When an O vacancy with added 2 H near the interface of amorphous Al2O3 on amorphous InGaZn4O7 (5.2 Å into the amorphous Al2O3 from interface 1) is calculated with HSE (remark: one site in one model; shallow levels aren't counted; the passivant doesn't stay bonded at the defect; includes a wider rearrangement of the stack), the equilibrium trap charge state with E$_{F}$ at E$_{v}$ of a-InGaZn$_{4}$O$_{7}$ is 4 e and the most stable charge state when E$_{F}$ lies at the CBM of a-InGaZn$_{4}$O$_{7}$ is 2 e.